DFT results

Q: What does r²SCAN+U+rVV10 give for NiSnO₃ (space group R3̄, #148)?
A: The highest magnetic moment on any atom is 1.71 μ_B, the magnetization is 0.00 T and the energy advantage of parallel spin alignment over the best alternative arrangement is -2.2 meV per magnetic atom.

Q: What does r²SCAN+rVV10 give for ZrV₂S₅ (space group C2/m, #12) (remark: the magnetic order is undecided)?
A: The highest magnetic moment on any atom is 1.90 μ_B, the magnetization is 0.29 T, the magnitude of the spin polarization at the Fermi level is 58 % and the energy advantage of parallel spin alignment over the best alternative arrangement is 0.0 meV per magnetic atom.